Calculated properties

a 5-atom Ta cluster on bare TiN(111), ending in Ti, unreacted with the surface by RPBE (remark: the same calculation in r2SCAN+rVV10 missed its lab check; the slab's magnetism may be an artefact) → energy of the heaped or upright form less the flat-lying form 0.86 eV